Calculated properties

Si3GeTe4I4 (space group P1, no. 1), -0.75% (010) biaxial strain
functional: LDA
calculated lowest direct bandgap: 0.584 eV

GeSn3S7Se (space group P3m1)
functional: HSE06
calculated lowest direct bandgap: 1.394 eV
orientationally averaged effective hole mass (harmonic average): 0.478 m₀

K2Cu2SSe (space group Amm2, no. 38)
functional: HISS+SOC
calculated lowest direct bandgap: 3.039 eV

CsNaZnO2 (space group C2/c, no. 15)
functional: DD-r²SCANH
calculated lowest direct bandgap: 5.157 eV

Sc2InAlN4 (space group C2/m, no. 12), [100] axis strained uniaxially by -0.8%
functional: B1WC
calculated lowest direct bandgap: 2.969 eV

W3MoSe2Te6 (space group P3m1, no. 156)
functional: HSE06
calculated lowest direct bandgap: 0.589 eV

Al3B2As5 (space group I-4m2)
functional: HSE06
calculated lowest direct bandgap: 1.319 eV

BaSn2O3 (space group C2/c, no. 15)
functional: TASK
calculated lowest direct bandgap: 2.515 eV

ordered In0.5Al0.5N (space group I-42d, no. 122), [001] axis strained uniaxially by -0.5%
functional: HSE06
calculated lowest direct bandgap: 2.542 eV
measured: In0.5Al0.5N (alloy, wurtzite, P63mc): optical gap 2.56 eV (film, sputtered on sapphire, degenerate n-type 10^20-10^21 cm-3, Burstein-Moss shifted)

La2Pd2O5 (space group P42/m)
functional: r2SCAN
calculated lowest direct bandgap: 1.597 eV

NaBe4P3 (space group R-3m, no. 166), cell parameters taken from NaBe4As3
functional: HSE06
calculated lowest direct bandgap: 2.640 eV

MgCd2Se3 (space group P-3m1, no. 164)
functional: r2SCAN
calculated lowest direct bandgap: 1.302 eV

CsNbO3 (space group R3m, no. 160)
functional: HSE12
calculated lowest direct bandgap: 5.694 eV

YScInN3 (space group Imm2, no. 44), -1% (001) biaxial strain
functional: vdW-DF-cx
calculated lowest direct bandgap: 1.418 eV

SrCaSc4O8 (space group F-43m)
functional: r²SCAN+D3(BJ)-ATM
calculated lowest direct bandgap: 4.537 eV

Ti2Ge5C7 (space group R3m, no. 160)
functional: rev-vdW-DF2
calculated lowest direct bandgap: 1.446 eV

LuInSe2 (space group R3m)
functional: HSE06
calculated lowest direct bandgap: 2.196 eV

AuGaSe2 (space group P42/m, no. 84)
functional: DD-PBE0
calculated lowest direct bandgap: 3.898 eV

CsLiZnS2 (space group I-4m2, no. 119)
functional: PBEsol
calculated lowest direct bandgap: 2.623 eV

rock-salt GaN (space group Fm-3m, no. 225)
functional: PBEsol
calculated lowest direct bandgap: 2.791 eV
measured: GaN (P63mc): band gap 3.45 eV (298 K, direct)

ordered Ga0.5Al0.5Sb (space group P3m1, no. 156)
functional: PBEsol
remark: doubtful: the gap is so narrow that the bands may be crossed or inverted
calculated lowest direct bandgap: 0.144 eV

SnSi2 (space group I-4m2, no. 119), (001) in-plane biaxial strain of +2%, no out-of-plane cell relaxation
functional: HSE06
calculated lowest direct bandgap: 0.881 eV

PbZrP2O8 (space group P-3m1, no. 164)
functional: r²SCANh+SOC
calculated lowest direct bandgap: 5.078 eV

wurtzite BeS (space group P63mc), +2% biaxial strain in the (0001) plane
functional: DD-RSH-CAM
calculated lowest direct bandgap: 6.427 eV